Simulation summary

| Formula | Case | Theory | Remark | log10 of the Mo(110)/SnO2 uptake rate ratio at 250 °C | log10 of the Mo(110)/SnO2 uptake rate ratio at 400 °C | log10 of the Mo(110)/SnO2 uptake rate ratio at 550 °C |
|---|---|---|---|---|---|---|
| bare Mo(110) versus hydroxylated rutile SnO2(110), with 4.7 terminal OH and 4.7 bridging OH per nm² | initial uptake of MoCl5 with no inhibitor, p_precursor = 10 Pa | transition-state theory on rev-vdW-DF2//r2SCAN+rVV10 (no better than guessing on published processes) | this method missed its lab check on sticking probabilities; first steps on ideal surfaces, not a film's selectivity; this approach missed its lab check on selectivity; uptake on Mo(110) may be too high | 0.0 | 0.0 | 0.1 |